DFT results

gaseous ScCl3(SMe2), name: trichloro(dimethyl sulfide)scandium
functional: PBE0-D3(BJ)//ωB97X-D3(BJ)
remark: not checked against measurements
vertical ionization energy: 10.27 eV
adiabatic ionization energy: 9.34 eV
vertical electron affinity: 0.28 eV
adiabatic electron affinity: 0.84 eV
anion vertical detachment energy: 1.40 eV

Mo6 cluster adsorbed on clean AlN(10-10), most stable structure located, not reacted with the substrate
functional: r2SCAN+rVV10
remark: this method missed its lab check; a larger cell may hold a lower, longer shape; the flat form isn't level
binding energy per atom against isolated adatoms (positive if bound): 1.87 eV
energy to detach one atom as an isolated adatom: 2.58 eV
energy per atom relative to the bulk metal: 1.93 eV
binding energy per atom against free atoms (positive if bound): 4.06 eV
energy to split into adsorbed clusters of 4 and 2 atoms: 2.77 eV
energy to split into adsorbed clusters of 3 and 3 atoms: 3.09 eV

oxygen vacancy in amorphous indium–gallium–zinc oxide (In:Ga:Zn atomic ratio 1:4:1), simulation cell of 174 atoms, sample ID 6, Fermi level at the conduction band bottom, energies vs. ½O2
functional: DD-PBE0
remark: a learned potential made the glass; not checked against measurements; the highest saddle's energy is only estimated
lowest formation energy plus long-range migration barrier (charge +2): 6.03 eV

a-InGaZnO4 (cooling rate 3 K/ps), O atom (bonded to 1 In and 2 Ga; 2.77 Å from the defect) at an O vacancy holding two H (charge +2; as one H on metal and a hydroxyl; the missing O was bonded to 1 In, 1 Ga and 2 Zn; nearest metals Ga at 1.9 Å, Zn at 2.1 Å, Zn at 2.5 Å, In at 2.6 Å and Ga at 3.5 Å)
functional: LAK on r2SCAN geometries
remark: such values missed their lab check; a learned potential made the glass; includes a lasting rearrangement of the glass
quadrupole coupling C_Q of ¹⁷O: 4.59 MHz